At the r2SCAN+rVV10 level, the etch step *Ru + *I → RuI(g) (the Ru is an adatom, and takes I from the terrace) on Ru(0001) with a terrace I coverage of 1.0 nm⁻² (simulation cell with a 1.01 nm² cross-section parallel to the surface) (remark: the saddle covers only part of the step) shows a Ru-I separation at the saddle point (bond formed in the reaction) of 4.40 Å, a Ru–I distance at the saddle point, shorter of two bonds broken by the reaction of 2.68 Å, a Ru–I distance at the saddle point, longer of two bonds broken by the reaction of 3.30 Å and a lower bound on the imaginary frequency of the transition state of 51 cm-1.